Calculated properties

Formula & Case & Method & Remark & ⁷¹Ga C_Q [MHz] \\
\hline
a-GaZnO (Ga:Zn = 5:1) & Ga atom (bonded to 5 O; 3.42 Å from the defect) at interstitial H (charge -1; as a hydroxyl; nearest metals Ga at 2.3 Å, Zn at 2.4 Å, Ga at 2.6 Å, Ga at 3.1 Å and Zn at 3.2 Å) & LAK on r2SCAN geometries & such values missed their lab check; a learned potential made the glass; metals trap two of the electrons & -26.7 \\
amorphous Ga$_{2}$O$_{3}$ & Ga atom (bonded to 5 O; to 6 O without the defect; 2.92 Å from the defect) at interstitial H (charge -1; as a hydroxyl; nearest metals Ga at 2.3 Å, Ga at 2.3 Å, Ga at 2.4 Å, Ga at 2.5 Å and Ga at 2.9 Å) & HSE06 on r2SCAN geometries & such values missed their lab check; a learned potential made the glass; metals trap two of the electrons; includes a lasting rearrangement of the glass & -6.9 \\